First-principles data

formula; symmetry; system; theory; remark; result
H at an interstitial site in amorphous In-Si oxide (In:Si = 5:1 at. ratio); -; 155-atom supercell, sample 5; HSE; "a learned potential made the glass; not checked against measurements; the RPA puts such levels lower in energy"; "E_c − E(+1/-1) between the ground-state sites of the two charge states (q = -1: hydride only) -1.21 eV; (+1/-1) charge transition level below the conduction band minimum, between the most stable site of each charge state -0.57 eV"
amorphous Ga-Zn oxide (Ga:Zn = 5:1); -; Ga atom (bonded to 4 O at 1.83 to 1.87 Å) (the 2nd highest in coupling of 3 such), defect-free, quenched sample 7; HSE06 on r²SCAN geometries; "such values missed their lab check; a learned potential made the glass"; ⁷¹Ga quadrupolar coupling constant C_Q -9.1 MHz
HfB₂ (hafnium boride); No. 191; migration of the C interstitial, highest saddle point along the three-dimensional migration path, C adjacent to 2 B and 2 Hf; r²SCAN; -; "minimum C-B distance 1.58 angstrom; minimum C-Hf distance 1.96 angstrom; d(C–nearest ideal B site) 1.56 angstrom; jump length λ of the carbon atom 0.88 angstrom"
amorphous In₃GaZn₂O₈ with an amorphous Al₂O₃ overlayer; -; "Al atom (bonded to 3 O at 1.81 to 1.84 Å and 1 Al at 2.77 Å; 1.5 Å from the defect's centre; 2.0 Å into the amorphous Al2O3 from the interface) at an O vacancy (charge 0; 2.1 Å into the amorphous Al2O3 from the interface) in a stack"; PBEsol ΔSCF on HSE06 geometries; "atoms' shifts narrowly missed their lab check; one small model of the interface; the frozen core made Al's shifts 12% off in test molecules"; "Al 2p CLS vs. the same atom with the defect absent -0.28 eV; Al 2p initial-state shift referenced to the same atom without the defect 0.43 eV; final-state component of the Al 2p CLS vs. the same atom in the defect-free cell -0.71 eV"
antipolar orthorhombic (Pbca) Hf0.5Zr0.5O2 with Ba on 6.25% of the cation sites and compensating vacancies on 3.12% of the O sites; -; clamped to the polar phase's (111) plane at +2% biaxial strain, in its own lowest orientation, one quasi-random Hf15Zr15Ba2O62 cell; r²SCAN+rVV10; -; "CN_eff(O) 3.2; mean interatomic distance from O to its bonded neighbors 2.145 angstrom"
amorphous In-Ga oxide (In:Ga = 3:1); -; "O atom (bonded to 3 In and 1 Ga; to 2 In and 1 Ga without the defect; 3.86 Å from the defect) at interstitial H (charge -1; as a hydroxyl; nearest metals In at 2.6 Å, In at 2.6 Å, In at 2.7 Å, In at 2.7 Å and In at 3.1 Å)"; HSE06 on r²SCAN geometries; "such values missed their lab check; a learned potential made the glass; metals trap two of the electrons, and in HSE06 such forms are almost never as stable as charge +1; includes a lasting rearrangement of the glass"; nuclear quadrupole coupling constant C_Q of ¹⁷O 3.77 MHz
Ru solute at the Ir(111)∥BLG coincidence-lattice interface; -; 1 solute atom/0.83 nm², supercell matching 13:16 surface cells, rotation θ = 13.9°, ε(graphene) = -0.5%, -0.5%; rev-vdW-DF2; "the same calculation in r2SCAN missed its lab check; an idealized interface, with no sites tried inside the graphene"; Rice–Wang ΔW_sep per solute atom (solute on the graphene fracture surface, < 0 if embrittling) 5.54 eV
Cu; No. 225; brittle cleavage along a (100) sheet of Zr solutes occupying Cu lattice sites, 3.92 Zr atoms/nm² (1 per 4 primitive surface cells), charge-neutral supercell, cleaved between atomic layers 1.79 Å apart; RPBE on rescaled r²SCAN geometries; not checked against measurements; "change in rigid work of separation per Zr atom relative to the pure crystal 0.26 eV; ideal cleavage strength (rigid separation, estimated at the opening where the r2SCAN stress peaks) 18.2 GPa; relative shift of the maximum traction from the pure-crystal value, estimated at the opening of maximum traction in r2SCAN -0.5 %"
dissociation of adsorbed SiH₂I₂ into adsorbed SiH₂I and I on the Br-covered, Si-terminated TaSi₂(10-12) surface (7.9 Br nm⁻²); -; simulation cell of 1.53 nm² in the surface plane; harmonic transition-state theory on RPBE//rev-vdW-DF2; "the layer has a lower arrangement that the search missed; the surface itself rearranges; the layer rearranges into a higher form than its reference, and a lower one may exist; may include a further rebuilding of the surface; only an estimate, as no saddle converged"; log10 of the reactive sticking coefficient at 300 °C, neglecting site blocking by the layer -39.8
bare RuO2(110); -; ordered monolayer of the amine C8H19N (R-NH2 → RNH2*, R = octyl), 3.4 molecules per nm², 2 per cell; BEEF-vdW on rev-vdW-DF2 geometries; "this kind of calculation missed its lab check; r2SCAN+rVV10's magnetism here may be an artefact; such changes were mostly too negative; without spin, though the layer may be magnetic"; work function change upon coating -1.86 eV
hydroxylated m-HfO₂(001) surface with 7.6 nm⁻² of bridging OH; -; reaction O-H* + SiH2(NEt2)2 → O-SiH2(NEt2)* + HNEt2 (first ligand exchange), periodic cell with a 1.06 nm² cross section; HSE06-D3(BJ)//r²SCAN+rVV10; -; "calculated E_LUMO − E_HOMO of the thin slab before the step (surface states counted) 5.94 eV; highest occupied orbital energy E_HOMO of the unreacted slab (vacuum level at zero) -7.85 eV; slab ε_LUMO referenced to the vacuum level (before reaction) -1.92 eV; calculated electronic gap of the thin slab model with its surface states following the reaction and release of any volatile product 4.99 eV; highest occupied level of the slab relative to the vacuum level after the reaction and removal of any gaseous product -6.84 eV; post-reaction slab LUMO (vs. vacuum, any volatile product removed) -1.85 eV"
amorphous In-Zn mixed oxide with a molar In-to-Zn ratio of 1:1; -; "Zn atom (with a share of the trapped electrons; neighbours O at 1.97, 1.97 and 2.03 Å; nearest metal Zn at 2.77 Å; 1.75 Å from the defect) at an O vacancy with one H 2.3 Å away (charge -1; as H on metal; the missing O was bonded to 1 In and 3 Zn; the metals nearest to the vacant site are In at 1.5 Å, Zn at 1.7 Å, Zn at 1.9 Å, Zn at 2.4 Å and Zn at 3.4 Å)"; r²SCAN; "not checked against measurements; a learned potential made the glass; it may ionize in a larger cell; metals trap two of the electrons, and in HSE06 such forms are almost never as stable as charge +1; without the cell's charged background, about 0.2 eV higher per unit of positive charge; with the core hole its sign may differ"; "initial-state zinc 1s core-electron binding energy minus its mean value in the film without defects 0.64 eV; Zn 1s binding energy shift without final-state effects, relative to the same atom in the absence of the defect 0.89 eV"